Task: estimate the binary-encounter-Bethe (BEB) theory on Hartree-Fock orbitals with an ωB97M-V threshold result for gaseous ZrF(OH)2 (name: fluorodihydroxozirconium) (remark: not checked against measurements; Hartree-Fock's electronic state may differ from DFT's).
Answer: maximum of the total ionization cross section σ_ion(E) for electron collisions 8.64 Å² and electron energy at which the ionization cross section peaks 92 eV

Task: estimate the binary-encounter-Bethe (BEB) theory on Hartree-Fock orbitals with an ωB97M-V threshold result for gaseous C5F10O (name: perfluoro(3-methyl-2-butanone)).
Answer: maximum of the total ionization cross section σ_ion(E) for electron collisions 16.3 Å²

Q: What does binary-encounter-Bethe (BEB) theory on Hartree-Fock orbitals with an ωB97M-V threshold give for gaseous GaMe2(iBu) (name: isobutyldimethylgallium) (remark: not checked against measurements)?
A: The maximum of the total ionization cross section σ_ion(E) for electron collisions is 19.8 Å² and the electron energy at which the ionization cross section peaks is 74 eV.

Q: What does binary-encounter-Bethe (BEB) theory on Hartree-Fock orbitals with an ωB97M-V threshold give for gaseous NC4H8 (name: the neutral radical of the pyrrolidino ligand)?
A: The maximum of the total ionization cross section σ_ion(E) for electron collisions is 11.6 Å².

Task: estimate the binary-encounter-Bethe (BEB) theory on Hartree-Fock orbitals with an ωB97M-V threshold result for gaseous AlMe(SiMe3) (name: methyl(trimethylsilyl)aluminium) (remark: not checked against measurements).
Answer: maximum of the total ionization cross section σ_ion(E) for electron collisions 19.2 Å² and electron energy at which the ionization cross section peaks 64 eV

Task: estimate the binary-encounter-Bethe (BEB) theory on Hartree-Fock orbitals with an ωB97M-V threshold result for gaseous IrF3(NH2) (name: amidotrifluoroiridium) (remark: not checked against measurements; its ionization threshold is unsure; Hartree-Fock's electronic state may differ from DFT's).
Answer: maximum of the total ionization cross section σ_ion(E) for electron collisions 9.37 Å² and electron energy at which the ionization cross section peaks 107 eV

Task: estimate the binary-encounter-Bethe (BEB) theory on Hartree-Fock orbitals with an ωB97M-V threshold result for gaseous CFClI2 (name: chlorofluorodiiodomethane) (remark: not checked against measurements).
Answer: maximum of the total ionization cross section σ_ion(E) for electron collisions 15.0 Å² and electron energy at which the ionization cross section peaks 66 eV

Q: What does binary-encounter-Bethe (BEB) theory on Hartree-Fock orbitals with an ωB97M-V threshold give for gaseous MgF(OH) (name: fluoro(hydroxo)magnesium) (remark: not checked against measurements)?
A: The maximum of the total ionization cross section σ_ion(E) for electron collisions is 5.27 Å² and the electron energy at which the ionization cross section peaks is 90 eV.

Q: What does binary-encounter-Bethe (BEB) theory on Hartree-Fock orbitals with an ωB97M-V threshold give for gaseous Ni(CO)2(py) (name: dicarbonyl(pyridine)nickel) (remark: not checked against measurements; its ionization threshold is unsure; Hartree-Fock's electronic state may differ from DFT's)?
A: The maximum of the total ionization cross section σ_ion(E) for electron collisions is 19.5 Å² and the electron energy at which the ionization cross section peaks is 94 eV.

Q: What does binary-encounter-Bethe (BEB) theory on Hartree-Fock orbitals with an ωB97M-V threshold give for gaseous Y(EtCp)3 (name: tris(ethylcyclopentadienyl)yttrium) (remark: not checked against measurements; Hartree-Fock's electronic state may differ from DFT's)?
A: The maximum of the total ionization cross section σ_ion(E) for electron collisions is 52.0 Å² and the electron energy at which the ionization cross section peaks is 74 eV.

Task: estimate the binary-encounter-Bethe (BEB) theory on Hartree-Fock orbitals with an ωB97M-V threshold result for gaseous ZrCl(NMe2) (name: chloro(dimethylamido)zirconium) (remark: not checked against measurements; Hartree-Fock's electronic state may differ from DFT's; a ground state's spin is unsure).
Answer: maximum of the total ionization cross section σ_ion(E) for electron collisions 15.9 Å² and electron energy at which the ionization cross section peaks 70 eV

Q: What does binary-encounter-Bethe (BEB) theory on Hartree-Fock orbitals with an ωB97M-V threshold give for gaseous Fe(OH)2 (name: dihydroxoiron) (remark: not checked against measurements; Hartree-Fock's electronic state may differ from DFT's)?
A: The maximum of the total ionization cross section σ_ion(E) for electron collisions is 7.03 Å² and the electron energy at which the ionization cross section peaks is 98 eV.

Task: estimate the binary-encounter-Bethe (BEB) theory on Hartree-Fock orbitals with an ωB97M-V threshold result for gaseous VO(OiPr)3 (name: triisopropoxooxovanadium) (remark: not checked against measurements; Hartree-Fock's electronic state may differ from DFT's).
Answer: maximum of the total ionization cross section σ_ion(E) for electron collisions 31.1 Å² and electron energy at which the ionization cross section peaks 84 eV

Task: estimate the binary-encounter-Bethe (BEB) theory on Hartree-Fock orbitals with an ωB97M-V threshold result for gaseous CuMe (name: methylcopper) (remark: not checked against measurements; Hartree-Fock's electronic state may differ from DFT's).
Answer: maximum of the total ionization cross section σ_ion(E) for electron collisions 6.10 Å² and electron energy at which the ionization cross section peaks 100 eV

Task: estimate the binary-encounter-Bethe (BEB) theory on Hartree-Fock orbitals with an ωB97M-V threshold result for gaseous SiF2ClI (name: chlorodifluoroiodosilane) (remark: not checked against measurements).
Answer: maximum of the total ionization cross section σ_ion(E) for electron collisions 11.4 Å² and electron energy at which the ionization cross section peaks 74 eV

Task: estimate the binary-encounter-Bethe (BEB) theory on Hartree-Fock orbitals with an ωB97M-V threshold result for gaseous Ru(dmae) (name: (2-dimethylaminoethoxo)ruthenium) (remark: not checked against measurements; Hartree-Fock's electronic state may differ from DFT's; a ground state's spin is unsure).
Answer: maximum of the total ionization cross section σ_ion(E) for electron collisions 21.5 Å² and electron energy at which the ionization cross section peaks 77 eV

Q: What does binary-encounter-Bethe (BEB) theory on Hartree-Fock orbitals with an ωB97M-V threshold give for gaseous Ru(EtCp)Me (name: (ethylcyclopentadienyl)(methyl)ruthenium) (remark: not checked against measurements; Hartree-Fock's electronic state may differ from DFT's)?
A: The maximum of the total ionization cross section σ_ion(E) for electron collisions is 25.1 Å² and the electron energy at which the ionization cross section peaks is 74 eV.

Q: What does binary-encounter-Bethe (BEB) theory on Hartree-Fock orbitals with an ωB97M-V threshold give for gaseous MoF5(NHMe) (name: pentafluoro(methylamido)molybdenum) (remark: not checked against measurements; Hartree-Fock's electronic state may differ from DFT's)?
A: The maximum of the total ionization cross section σ_ion(E) for electron collisions is 12.2 Å² and the electron energy at which the ionization cross section peaks is 112 eV.

Q: What does binary-encounter-Bethe (BEB) theory on Hartree-Fock orbitals with an ωB97M-V threshold give for gaseous Ir(EtCp)(CO)2 (name: dicarbonyl(ethylcyclopentadienyl)iridium) (remark: not checked against measurements; Hartree-Fock's electronic state may differ from DFT's)?
A: The maximum of the total ionization cross section σ_ion(E) for electron collisions is 25.6 Å² and the electron energy at which the ionization cross section peaks is 80 eV.

Q: What does binary-encounter-Bethe (BEB) theory on Hartree-Fock orbitals with an ωB97M-V threshold give for gaseous SnH2(thf) (name: dihydrido(tetrahydrofuran)tin) (remark: not checked against measurements)?
A: The maximum of the total ionization cross section σ_ion(E) for electron collisions is 16.3 Å² and the electron energy at which the ionization cross section peaks is 68 eV.

Q: What does binary-encounter-Bethe (BEB) theory on Hartree-Fock orbitals with an ωB97M-V threshold give for gaseous TaCl2I (name: dichloroiodotantalum) (remark: not checked against measurements; Hartree-Fock's electronic state may differ from DFT's; a ground state's spin is unsure)?
A: The maximum of the total ionization cross section σ_ion(E) for electron collisions is 15.4 Å² and the electron energy at which the ionization cross section peaks is 64 eV.

Task: estimate the binary-encounter-Bethe (BEB) theory on Hartree-Fock orbitals with an ωB97M-V threshold result for gaseous AlMeBr2 (name: dibromo(methyl)aluminium) (remark: not checked against measurements).
Answer: maximum of the total ionization cross section σ_ion(E) for electron collisions 13.4 Å² and electron energy at which the ionization cross section peaks 63 eV

Q: What does binary-encounter-Bethe (BEB) theory on Hartree-Fock orbitals with an ωB97M-V threshold give for gaseous TeH(OSiMe3) (name: hydrido(trimethylsiloxo)tellurium) (remark: not checked against measurements)?
A: The maximum of the total ionization cross section σ_ion(E) for electron collisions is 18.1 Å² and the electron energy at which the ionization cross section peaks is 70 eV.

Q: What does binary-encounter-Bethe (BEB) theory on Hartree-Fock orbitals with an ωB97M-V threshold give for gaseous BMe2(NH3) (name: amminedimethylboron) (remark: not checked against measurements)?
A: The maximum of the total ionization cross section σ_ion(E) for electron collisions is 12.3 Å² and the electron energy at which the ionization cross section peaks is 67 eV.